compound, symmetry, functional, magnetic moment [μB/atom]
Cs2Mo3Sb3, P-6m2, r2SCAN+rVV10, 0.0